DFT results

When a neutral Sn-on-In antisite defect (site 2 of 4) in Sn₂GaIn₉ (P4/mmm) (24 atoms per supercell, pure elements as reference) is calculated with DFT-r2SCAN, the E_f is 0.2 eV. We ran DFT-HSE06 on Ge substituting for P (next to 4 In) in In4Al3P2As5 (Cm) (1 in 6) and found that its calculated maximum bandgap in the neighbourhood of the Fermi energy is 0.971 eV and its calculated gap between the highest occupied and lowest unoccupied levels is 0.000 eV. When Pt₃Pd₅Si (Imm2) is calculated with DFT-PBEsol, the E_f is -0.2 eV atom⁻¹. We ran r²SCAN+rVV10 on InIrY₄ (F4̄3m) and found that its DOS within ~0.4 eV of E_F is 0.754 states/eV per atom. When a (110) thin film of SnNi₂Nb (ca. 11 Å thick, outermost tin exchanged for aluminum) is calculated with DFT-HSE06, the calculated E_g is 0.0 eV. We ran DFT-HSE06 on a (100) film of PdCu8 (about 12 Å thick ({110} on the underlying cubic axes), with Zn for the outermost Cu) and found that its DOS within ~0.2 eV of E_F is 0.279 states/eV per atom. When the (010) surface of Ti3Ir2CuGaAl2 (Amm2) (18.6 Å film) is calculated with DFT (LDA) (remark: doubtful: it includes the strain energy of another functional's geometry), the specific surface energy is 2.7 J/m^2. We ran DFT-r2SCAN on tin(II) sulfide (100) (I4/m) (film 5.5 angstroms in thickness) and found that its specific surface energy is 0.1 J/m^2. When Cu-site Na (site 2 of 2) in kesterite CZTSe (I4̄) (1 out of 10) is calculated with DFT-r2SCAN, the a is 5.751 angstrom, the c-axis lattice parameter is 11.41 angstrom, the avg. dopant–NN distance (4 neighbors) is 2.717 angstrom and the relative variation of the volume per atom is 2.113 %. We ran DFT-PBEsol on Sr₂AsBr (I4₁/amd) and found that its direction-averaged hole mass m_h (harmonic mean) is 0.497 m₀. When a neutral Ag-on-Cu antisite defect (site 2 of 2) in BiCu₂AgF₈ (I4̄) (calculated in a cell of 24 atoms) is calculated with DFT-r2SCAN (remark: doubtful), the M_tot per cell is 2 Bohr magnetons. When W₄TaTi₃ (010) (Cmm2) (film 9.0 angstroms in thickness) is calculated with HISS (remark: doubtful: it includes the strain energy of another functional's geometry), the specific surface energy is 3.0 J/m^2. When the (110) surface of Cs2ScAgF6 (Fm-3m) (6.3 Å film) is calculated with DFT-HSE06, the specific surface energy is 0.3 J/m^2. We ran DFT-r2SCAN on a freestanding sheet of RhBiBr₆ and found that its a is 6.895 angstrom and its geometric thickness (center to center of the outermost atoms) is 2.995 angstrom. When Si-site Ga in Co₃Si (I4/mcm) (1 out of 8) is calculated with DFT-HSE06, the DOS within ~0.4 eV of E_F is 0.244 states/eV per atom, the spin polarization near the Fermi level is -9.06 %, the M_tot per cell is 38.58 Bohr magnetons and the largest atomic spin magnetic moment is 1.769 Bohr magnetons. We ran DFT (LDA) on a neutral missing Ti atom in Mn₄WTi (F4̄3m) (calculated in a cell of 24 atoms) and found that its DOS within ~0.4 eV of E_F is 1.402 states/eV per atom. When LiRbBr₂ (100) (Immm) (film 4.3 angstroms in thickness) is calculated with vdW-DF3-opt2, the E_vac − E_CBM is 2.2 eV. We ran DFT-PBEsol on a neutral native Ga interstitial in Ga₄AgBa₂Ge₃ (P4̄m2) (calculated in a cell of 30 atoms) and found that its DOS within ~0.4 eV of E_F is 0.342 states/eV per atom. When the (100) surface of Pt8Ag (I4/mmm) (15.1 Å film) is calculated with DFT-r2SCAN, the work function Φ is 5.5 eV. We ran DFT (LDA) on a neutral missing Ag atom in In₄AgNi (P4/mmm) (24 atoms per supercell, pure elements as reference) (remark: doubtful: it includes the strain energy of another functional's geometry) and found that its E_f is 0.7 eV. We ran DFT-r2SCAN on a neutral missing Cu atom in Sn₂Ni₃CuAu (P1) (calculated in a cell of 35 atoms) and found that its DOS within ~0.4 eV of E_F is 0.650 states/eV per atom. We ran DFT-PBEsol on PtTa₂ (110) (I4/mmm) (film 9.9 angstroms in thickness) and found that its DOS within ~0.2 eV of E_F is 1.046 states/eV per atom. We ran HISS on Fe-site Na in iron distannide (I4/mcm) (1 out of 8) (remark: not the ground state) and found that its DOS within ~0.4 eV of E_F is 0.327 states/eV per atom, its spin polarization near the Fermi level is -3.14 %, its M_tot per cell is 18.25 Bohr magnetons and its largest atomic spin magnetic moment is 3.187 Bohr magnetons. We ran mBEEF on MgBaO₂ (P3₁21) and found that its E_f is -2.9 eV atom⁻¹.